Formula; Symmetry; Case; Functional; Remark; Formation energy [eV]
W5Mo7; P2/m; neutral W vacancy (site 3 of 4), 24-atom cell, W-rich; MACE-MPA-0 (machine-learned potential); -; 3.22
C₆MoSi₄W; #156; neutral carbon vacancy (V_C) (site 2 of 6), 48-atom cell, from the pure elements; TM; doubtful: it includes the strain energy of another functional's geometry; 1.97
Ca-Ni-Ga compound CaNiGa₄; #51; neutral gallium vacancy (V_Ga) (next to 2 Ni), 24-atom cell, from the pure elements; r²SCAN; doubtful: it includes the strain energy of another functional's geometry; 0.48
Sc₅Si₂Te; #69; neutral antisite silicon on the tellurium sublattice (Si_Te), 32-atom cell, from the pure elements; DFT-LDA; doubtful: it includes the strain energy of another functional's geometry; 1.07
WTiSi3C5; P3m1; neutral Si vacancy (site 3 of 3), 40-atom cell, from the pure elements; PET-OMat-S (machine-learned potential); -; 4.86
Y-Pt-Ni compound Y₃Pt₂Ni; #11; neutral yttrium vacancy (V_Y) (next to 2 Ni and 5 Pt), 24-atom cell, from the pure elements; MACE-MPA-0 (machine-learned potential); -; 3.35
niobium molybdenum nitride (Nb₂MoN₃); #187; neutral molybdenum vacancy (V_Mo), 48-atom cell, from the pure elements; TM; doubtful: it includes the strain energy of another functional's geometry; -0.49
titanium tin platinum sulfide (Ti₂SnPtS₈); #156; neutral sulfur vacancy (V_S) (site 1 of 8), 36-atom cell, from the pure elements; r2SCAN+rVV10; -; 2.16
AsClSe; #12; neutral selenium vacancy (V_Se), 36-atom cell, from the pure elements; HSE06+D3(BJ); doubtful: it includes the strain energy of another functional's geometry; 1.10
Ba-Mg-Al compound Ba₂Mg₃Al; #166; neutral magnesium self-interstitial (Mgᵢ), 24-atom cell, from the pure elements; PET-OMat-S (machine-learned potential); -; 0.47
TiRh2Ni; P4/mmm; neutral Ni vacancy, 32-atom cell, from the pure elements; GGA-PBEsol; -; 2.48
uranium arsenide (U₃As₄); #220; neutral uranium vacancy (V_U), 28-atom cell, As-rich; HSE; doubtful: it includes the strain energy of another functional's geometry; 0.95